Computed values

Formula & Symmetry & Case & Method & Result \\
\hline
BaAgBiTe3 & P21/m & Se substituting for Te (6-fold site), 16.7% Se & WC & calculated largest energy gap near the Fermi level 0.864 eV; calculated E_LUMO − E_HOMO 0.864 eV \\
FePt3Ga & C2/c & (001) surface, 4.4-Å-thick slab & PBEsol & WF 5.09 eV \\
GaAl3AsP2Bi & Cm & - & r2SCAN & polycrystalline shear wave velocity 3.103 km s⁻¹; Debye temperature from elastic wave velocities 357.7 K \\
Zn3Hg5Se4Te4 & Cm & - & PBEsol & V/N 29.1 Å³/atom \\